crystal, symmetry, case, functional, result
CsRbTe, "P4/nmm, tetragonal", -1.5% (001) biaxial strain, DFT (PBEsol), lowest zone-center optical phonon frequency (negative if imaginary) 41.05 cm-1; mean electronic dielectric constant ε∞ 3.619; orientationally averaged refractive index in the long-wavelength limit 1.903; Δn (ne − no) 0.011
SnZr2S2Se4, "C2, monoclinic", -, rVV10, lowest zone-center optical phonon frequency (negative if imaginary) 34.38 cm-1
Zr3Cu3SiGe2, "P-62m, hexagonal", -, DFT (PBEsol), lowest zone-center optical phonon frequency (negative if imaginary) 126.7 cm-1; phonon-limited basal-plane resistivity at room temperature 205.2 micro-ohm cm; phonon-limited electrical resistivity ρc at room temperature 37.19 micro-ohm cm; λ 0.459; electron mean free path at room temperature 2.857 nm
Hf3CO2, "Immm, orthorhombic", in the unit cell of Hf3CN2, MACE-MPA-0 (machine-learned potential), lowest zone-center optical phonon frequency (negative if imaginary) 47.49 cm-1
Hf3Te2, "I4/mmm, tetragonal", +1.5% [100] uniaxial strain, rVV10, lowest zone-center optical phonon frequency (negative if imaginary) 57.11 cm-1
LiAlI4, "I-4, tetragonal", "biaxially strained by -1.5% in the (100) plane, cell otherwise fixed", r2SCAN meta-GGA, lowest zone-center optical phonon frequency (negative if imaginary) 32.61 cm-1
Ti2W, "I4/mmm, tetragonal", +3% (001) biaxial strain, DFT (PBEsol), lowest zone-center optical phonon frequency (negative if imaginary) 165.8 cm-1
Ni2C, "I4/mcm, tetragonal", -, DFT (PBEsol), lowest zone-center optical phonon frequency (negative if imaginary) -127.4 cm-1
BeGaAlSe4, I-4, -1.6% biaxial strain in the (001) plane, PET-OMAD-S (machine-learned potential), lowest zone-center optical phonon frequency (negative if imaginary) 89.23 cm-1
Ca2CdO3, "Immm, orthorhombic", -, r2SCAN+D3(BJ)-ATM, lowest zone-center optical phonon frequency (negative if imaginary) -194.3 cm-1; mean electronic dielectric constant ε∞ 4.362; orientationally averaged refractive index in the long-wavelength limit 2.089
CdO, P3m1, -, r2SCAN meta-GGA, lowest zone-center optical phonon frequency (negative if imaginary) 27.94 cm-1
Ti3Zn2Sn, "P4/mmm, tetragonal", -, HSE06 hybrid DFT, lowest zone-center optical phonon frequency (negative if imaginary) 84.08 cm-1